{"compound": "outward diffusion of N at the Al-terminated NiAl(100) surface", "system": "the most weakly bound atom of an adsorbed layer of 10.6 N atoms/nm² (7 per cell), with the others left on the surface, from its most stable site 2.15 to 4.3 Å deep to that up to 2.15 Å deep", "method": "BEEF-vdW on rescaled rev-vdW-DF2 geometries", "remark": "not checked against measurements; not the effective barrier, as the route passes a lower minimum that would trap the atom", "ETS − EIS without zero-point energy [eV]": 2.78}
{"compound": "diffusion of subsurface Cl toward the Si-terminated tetragonal WSi₂(112) surface", "system": "1.2 Cl atoms/nm² coverage, out of the favoured site 2.15 to 4.3 Å below the surface into the favoured surface site", "method": "RPBE on rescaled rev-vdW-DF2 geometries", "remark": "not checked against measurements; metastable, as a structure with a displaced host atom lies lower; the saddle leads to a state with a displaced host atom; not the effective barrier, as the route passes a lower minimum that would trap the atom", "ETS − EIS without zero-point energy [eV]": 0.16}
{"compound": "oxygen diffusion from below toward the W(110) surface", "system": "6 O adatoms per cell (10.5 per nm²), the least tightly bound one going from its lowest-energy absorbed state 2.15–4.3 Å deep to the lowest-energy one up to 2.15 Å deep, the rest staying on the surface", "method": "BEEF-vdW on rescaled rev-vdW-DF2 geometries", "remark": "not checked against measurements; not the effective barrier, as the route passes a lower minimum that would trap the atom", "ETS − EIS without zero-point energy [eV]": 0.68}
{"compound": "outward diffusion of Si at the N-terminated ε-TaN(10-11) surface", "system": "1.2 Si atoms/nm², from its most stable site 2.15 to 4.3 Å deep to that on the surface", "method": "r2SCAN+rVV10 on rescaled rev-vdW-DF2 geometries", "remark": "not checked against measurements; a host atom moved far off its site; metastable, as a structure with a displaced host atom lies over 1 eV lower; the saddle leads to a state with a displaced host atom; not the effective barrier, as the route passes a lower minimum that would trap the atom", "ETS − EIS without zero-point energy [eV]": 0.62}